DFT results

[r2SCAN] PdTi5 in Cmmm, W substituting for Ti (WTi) (site 3 of 3), x_W = 5%: density of states within about 0.4 eV of the Fermi level = 1.223 states/eV per atom
[PET-MAD-S 1.6+D3(BJ) (machine-learned potential)] arsenic triselenide in P-3m1, 2D form, 3 ML: cleavage energy = 0.36 J/m2